1. Cu_3 on H-terminated Ge(100)-(2×1), one H per dimer atom: r2SCAN+rVV10 (remark: this method missed its lab check; reactions weren't searched for, so a lower one may exist) energy of the surface-bond-breaking configuration relative to the lowest-energy intact configuration -1.16 eV
2. Nb_2 on α-Al$_2$O$_3$(0001) with 15.3 μ-OH per nm² (hydroxylated surface): r2SCAN+rVV10 (remark: this method missed its lab check; reactions weren't searched for, so a lower one may exist) energy of the surface-bond-breaking configuration relative to the lowest-energy intact configuration -1.69 eV
3. 3-atom Mn nanocluster on the clean (10-10) face of wurtzite-type ZnO: r2SCAN+rVV10 (remark: this method missed its lab check; reactions weren't searched for, so a lower one may exist) energy of the surface-bond-breaking configuration relative to the lowest-energy intact configuration -0.40 eV
4. a 6-atom W cluster on bare Si(100), with buckled dimers (p(2×2)): r2SCAN+rVV10 (remark: this method missed its lab check; reactions weren't searched for, so a lower one may exist) energy of the surface-bond-breaking configuration relative to the lowest-energy intact configuration -2.12 eV